We ran rev-vdW-DF2 on Ni(tmeda) adsorbed on Al-terminated NiAl(100) (tmeda: tetramethylethylenediamine) and found that its shortest bond from adsorbate Ni to surface Al is 2.33 Å, its shortest bond from adsorbate Ni to surface Ni is 2.68 Å, its shortest bond from adsorbate N to surface Al is 2.27 Å, its longest C-N bond length within the adsorbate is 1.50 Å, its C-C bond length within the adsorbate is 1.53 Å and its Ni-N bond length within the adsorbate is 2.04 Å.